Simulation summary

harmonic transition-state theory on r2SCAN+rVV10//rev-vdW-DF2 gives the decomposition of surface-bound CH$_3$NH$_2$ to surface-bound CH$_3$NH and hydrogen adatom on Rh(111) (remark: the same calculation in rev-vdW-DF2 missed its lab check on barriers; the slab's lower magnetic state isn't used) a log10 of the forward rate constant in s⁻¹ at 200 °C of 1.1, a log10 of the forward rate constant in s⁻¹ at 300 °C of 3.2, a log10 of the forward rate constant in s⁻¹ at 400 °C of 4.8, a 300 °C reverse rate constant per site at unit coverages, log10(k/s⁻¹) of 2.8 and a log10 of the fraction of gas-phase collisions with the surface that lead to reaction at 300 °C of -0.9.